DFT results

r2SCAN on r2SCAN+rVV10 geometries gives a substrate-free ZrO2 film 6 cation layers thick, cut parallel to the (001) plane of the monoclinic P21/c crystal (2×1 cell, bare, doped with 1 N for O and 1 F for O per 54 Å² cell, dopants in the outermost cation layer) (remark: the same calculation in r2SCAN+rVV10 missed its lab check) a dopant segregation energy ΔE_seg from the middle of the film (negative when favoured) of -0.791 eV per N.